zinc-blende GaP (F-43m), Au on Ga's site, charge -1, spin 1/2, about Cs symmetry, nucleus: P with 4 Ga at 2.36 to 2.38 Å, 7.69 Å from the atom with the most spin, mean of 2 alike by PBEsol on HSE06 geometries -> net spin within the atom's Voronoi cell 0.025 electrons
4H-SiC (P63mc), Hg on Si's site, 4H polytype, charge +1, spin 3/2, on the hexagonal site of Si, about C3v symmetry, nucleus: Si with 4 C at 1.86 to 1.88 Å, 1.86 Å from the atom with the most spin, mean of 3 alike, the lower in isotropic coupling's size of 2 such by HSE06 -> net spin within the atom's Voronoi cell 0.008 electrons, net s-electron spin within the atom's projector augmented-wave sphere -0.002 electrons, l = 1 component of the spin population in the atom's PAW sphere -0.004 electrons, d-orbital spin population in the atom's PAW sphere 0.009 electrons
cubic Y₂O₃, Sb replacing Y (SbY), charge -3, spin 1/2, on the Y site with 6 O at a mean 2.28 Å, about C2 symmetry, nucleus: Y with 6 O at 2.18 to 2.37 Å, 3.29 Å from the atom with the most spin, mean of 2 alike by HSE06 (remark: this charge is never the stable one) -> net spin within the atom's Voronoi cell 0.032 electrons, net s-electron spin within the atom's projector augmented-wave sphere 0.001 electrons, l = 1 component of the spin population in the atom's PAW sphere 0.004 electrons, d-orbital spin population in the atom's PAW sphere 0.014 electrons, atomic f spin population ρf (PAW sphere) 0.001 electrons
rutile SnO₂, Rh replacing Sn (RhSn), charge 0, spin 1/2, about D2h symmetry, nucleus: Sn with 6 O at 2.06 to 2.07 Å, 4.76 Å from the atom with the most spin, mean of 4 alike by PBEsol on HSE06 geometries -> net spin within the atom's Voronoi cell 0.000 electrons
diamond cubic Si, As–Se complex (AsSi–SeSi), charge 0, spin 1/2, about C3v symmetry, nucleus: Si with 4 Si at 2.35 to 2.36 Å, 3.86 Å from the atom with the most spin, mean of 3 alike by r2SCAN on HSE06 geometries (remark: probably depends on the cell's size) -> net spin within the atom's Voronoi cell 0.010 electrons
zinc blende SiGe, Au replacing Si (AuSi), an ordered alloy, charge 0, spin 1/2, about Cs symmetry, nucleus: Au with 4 Ge at 2.43 to 2.51 Å, part of the defect, 2.5 Å from the atom with the most spin by PBEsol on HSE06 geometries (remark: not the lowest state that a search found; the ground state is unsure; sensitive to the k-mesh) -> net spin within the atom's Voronoi cell 0.132 electrons
β-Si₃N₄ (P6₃/m), Ir replacing Si (IrSi), charge -2, spin 1/2, about C1 symmetry, nucleus: Ir with 5 N at 2.01 to 2.43 Å, part of the defect and with the most spin by DD-PBE0 on HSE06 geometries (remark: the ground state is unsure) -> net spin within the atom's Voronoi cell 0.642 electrons
monoclinic HfO₂ (P2₁/c), Se replacing O (SeO), charge -1, spin 1/2, on the O site with 3 Hf at a mean 2.08 Å, about C1 symmetry, nucleus: Hf with 7 O at 2.04 to 2.26 Å, 6.71 Å from the atom with the most spin by PBEsol on HSE06 geometries -> net spin within the atom's Voronoi cell 0.005 electrons
α-Al₂O₃, C–Ca complex (CAl–CaAl), charge -1, spin 1/2, about C1 symmetry, nucleus: Al with 6 O at 1.83 to 1.97 Å, 2.7 Å from the atom with the most spin by HSE06 -> net spin within the atom's Voronoi cell 0.010 electrons, net s-electron spin within the atom's projector augmented-wave sphere 0.004 electrons, l = 1 component of the spin population in the atom's PAW sphere 0.004 electrons, d-orbital spin population in the atom's PAW sphere 0.002 electrons
B1 MgO, B–Ti complex (BMg–TiMg), charge +1, spin 1, about C1 symmetry, nucleus: Ti with 6 O at 2.08 to 2.25 Å, part of the defect and with the most spin by HSE06 -> net spin within the atom's Voronoi cell 1.658 electrons, net s-electron spin within the atom's projector augmented-wave sphere 0.010 electrons, l = 1 component of the spin population in the atom's PAW sphere 0.012 electrons, d-orbital spin population in the atom's PAW sphere 1.555 electrons
alpha-GaN, Os replacing Ga (OsGa), charge 0, spin 1/2, about Cs symmetry, nucleus: Ga with 4 N at 1.93 to 1.95 Å, 3.13 Å from the atom with the most spin, mean of 2 alike by r2SCAN on HSE06 geometries -> net spin within the atom's Voronoi cell 0.009 electrons
zircon-type HfSiO₄, Co replacing Hf (CoHf), charge -3, spin 1, about C2v symmetry, nucleus: Si with 4 O at 1.59 to 1.64 Å, 3.77 Å from the atom with the most spin, mean of 2 alike by r2SCAN on HSE06 geometries -> net spin within the atom's Voronoi cell 0.000 electrons
β-Ga₂O₃, Ti replacing Ga (TiGa), charge 0, spin 1/2, on the Ga site with 6 O at a mean 2.00 Å, about Cs symmetry, nucleus: Ti with 6 O at 1.96 to 2.14 Å, part of the defect and with the most spin by PBEsol on HSE06 geometries -> net spin within the atom's Voronoi cell 0.656 electrons
anatase TiO₂ (I4₁/amd), Co replacing Ti (CoTi), charge -2, spin 3/2, about C2 symmetry, nucleus: Co with 6 O at 2.02 to 2.13 Å, part of the defect and with the most spin by HSE06 -> net spin within the atom's Voronoi cell 2.727 electrons, net s-electron spin within the atom's projector augmented-wave sphere 0.007 electrons, l = 1 component of the spin population in the atom's PAW sphere 0.012 electrons, d-orbital spin population in the atom's PAW sphere 2.698 electrons
alpha-Ge, Ga–vacancy pair (GaGe–VGe), at the measured lattice, charge 0, spin 1/2, about Cs symmetry, nucleus: Ge with 4 Ge at 2.45 to 2.46 Å, 6.29 Å from the atom with the most spin, mean of 2 alike by HSE06 (remark: sensitive to the k-mesh) -> net spin within the atom's Voronoi cell 0.018 electrons, net s-electron spin within the atom's projector augmented-wave sphere 0.002 electrons, l = 1 component of the spin population in the atom's PAW sphere 0.008 electrons
ZnGaInO₄ (P2/m), vanadium replacing Ga, Ga and Zn ordered in rows, charge 0, spin 1, about Cs symmetry, nucleus: V with 5 O at 1.89 to 2.14 Å, part of the defect and with the most spin by PBEsol on HSE06 geometries -> net spin within the atom's Voronoi cell 1.646 electrons